Computed values

GGA-PBEsol predicts that PtRu5 [Pmmn] has a volume of 13.6 Å³ per atom.

PET-OMAD-S (machine-learned potential) gives the (110) surface of Li3Cl2I [I4/mmm] (13.7 Å film) a surface energy of 0.03 J/m².

HSE06@PBE predicts that Mg3SSeTe [P3m1] has a theoretical widest gap near the Fermi level of 2.176 eV and a theoretical gap between filled and empty levels of 2.176 eV.

RPBE gives the 2H delafossite copper aluminum oxide (11-20) surface (thickness t = 7.1 Å) an electron affinity of 2.83 eV.

r²SCAN predicts that the neutral V_{Sr} defect in cubic strontium titanate [Pm-3m] (35-atom simulation cell) has a net spin moment of the cell of 2 μB and a largest spin moment on one atom of 0.112 μB.

PET-MAD-S 1.6+D3(BJ) (machine-learned potential) gives the AlGa2InSb4 (11-20) surface [P3m1] (thickness t = 6.6 Å) a surface energy of 0.62 J/m².

GGA-PBEsol predicts that the Ba_{La} defect (6-fold site) in Ag4La3Sn4 [C2/m] (1/9 substitution) has a lattice constant a of 8.762 Å, a lattice constant b of 15.61 Å, a lattice constant c of 4.706 Å, a mean distance from the doped site to its 6 nearest neighbours of 3.378 Å and a change in volume per atom of 1.254 %.

PBEsol+U gives the Mn_{Cu} defect (site 1 of 2) in kesterite copper zinc germanium selenide (doped with 25% manganese) (remark: doubtful: the moment doesn't fit the electron count, so bands are partly filled on this k-mesh) a net spin moment of the cell of 4.268 μB and a largest spin moment on one atom of 4.299 μB.

GGA-PBE predicts that the tin dioxide (0001) surface [P3_221] (thickness t = 8.5 Å) has an ionization potential of 7.52 eV. Experiment gives SnO2 (P42/mnm) an ionisation energy of 7.9 eV (valence band maximum relative to vacuum).

r²SCAN predicts that C substituting for N (next to 3 In and 3 Sc) in YScIn2N4 [R-3m] (1 in 16) (remark: doubtful: it includes the strain energy of another functional's geometry) has a substitution energy of 3.49 eV.

r²SCAN gives the P_{S} defect in shandite Rh3S2Sn2 (1/8 substitution) (remark: doubtful) a density of states within about 0.4 eV of the Fermi level of 0.400 states/eV per atom.

PBE+D3(BJ) predicts that the Sb_{Te} defect in 1T-titanium ditelluride (1/18 substitution) has a density of states within about 0.4 eV of the Fermi level of 0.505 states/eV per atom.